Simulation summary

Pd4Ge4SeS3 (P1) | TASK | calculated electronic band gap 0.2 eV
Sc5Ni4Zn (P4/mmm), (110) surface, 8.9 Å film | LDA | calculated electronic band gap 0.0 eV
Sc2Pt4AlSi (Amm2, no. 38), (010) surface plane, 8.8 Å thick layer | HSE06 | calculated electronic band gap 0.0 eV
ErOs2Si2 (I4/mmm, no. 139), (100) surface plane, 4.1 Å thick layer | SCAN+rVV10 | calculated electronic band gap 0.0 eV
Hf3Fe2Cu (P4/mmm), (110) surface, 4.4 Å film | HSE06 | calculated electronic band gap 0.0 eV
BeCd3HgS5 (P1, no. 1) | HSE06 | calculated electronic band gap 2.2 eV
Li2PdBr6 (P-31m, no. 162), nanosheet, 4 layers thick | HSEsol | calculated electronic band gap 2.2 eV
CoAl3 (P63/mmc, no. 194) | r²SCAN+rVV10 | calculated electronic band gap 0.0 eV
Ti4NiBi2 (I4/mcm, no. 140) | HSE06 | calculated electronic band gap 0.0 eV
SrAgZn2In (Imm2, no. 44) | r2SCAN | calculated electronic band gap 0.0 eV
LiHTe (Pmc21, no. 26) | HSE06 | calculated electronic band gap 2.8 eV
InSbS2 (R-3m, no. 166) | PBEsol | calculated electronic band gap 0.0 eV
Pd2InAl, slab model of the (110) surface, approximately 9 Å thick | HSE06 | calculated electronic band gap 0.0 eV
SrBiF5 (C2/c), (110) surface, 8.4 Å film | PBEsol | calculated electronic band gap 5.0 eV
RhCo3Pt, slab model of the (11-20) surface, approximately 8 Å thick | PBEsol | calculated electronic band gap 0.0 eV
perovskite rubidium copper trifluoride (I4/mcm, no. 140) | HSE06 | calculated electronic band gap 0.0 eV